Simulation summary

DFT (PBE) gives Zr5CuPb3 in P63/mcm (P = 2 GPa) a lattice constant a of 8.732 Å, a lattice constant c of 5.915 Å, a density of 9.704 g/cm³, a mean distance to the nearest neighbour of 2.851 Å, a shortest distance from Cu to its first shell of neighbours of 2.701 Å and a longest distance from Cu to its first shell of neighbours of 2.957 Å.
DFT (PBEsol) gives Ge5Si3 in R3m (ε_[0001] = +1.5%, uniaxial) a lattice constant a of 3.930 Å, a lattice constant c of 39.14 Å, a density of 4.256 g/cm³, a mean distance to the nearest neighbour of 2.411 Å, a shortest distance from Si to its first shell of neighbours of 2.409 Å and a longest distance from Si to its first shell of neighbours of 2.423 Å.